formula & system & functional & remark & ¹⁷O NMR quadrupolar coupling parameter C_Q [MHz] \\
\hline
low-density amorphous structure of InGaZnO$_{4}$ at 5.53 grams per cubic centimetre & O atom (bonded to 3 In and 1 Zn; 3.23 Å from the defect) at an O vacancy (charge 0; the missing O was bonded to 2 In and 1 Zn; nearest metals In at 1.6 Å, In at 1.9 Å, Zn at 3.4 Å, Zn at 3.4 Å and Zn at 3.5 Å) & HSE06 on r2SCAN geometries & such values missed their lab check; a learned potential made the glass & -1.68 \\